Simulation summary

When a surface Zr atom (bonded to 6 O; 1.3 Å below the adsorbate-free surface's top heavy atom) beside intact adsorbed GaMe3 on ZrO2(-111) (monoclinic, hydroxylated, bridging OH at 4.5 nm⁻²) (coverage 0.75 per nm²) is calculated with PBEsol ΔSCF on r2SCAN+rVV10 geometries (remark: its lab check passed, but had no case like this; its calibration, in a metal, may not carry over; a bond of the surface opens; less sure, as electrons probably drifted into a level that the hole pulls down; less sure for a transition metal in a compound), the core-level Zr 3d5/2 binding energy (from the vacuum level of the adsorbate-free surface, calibrated to one measured line) is 186.11 eV.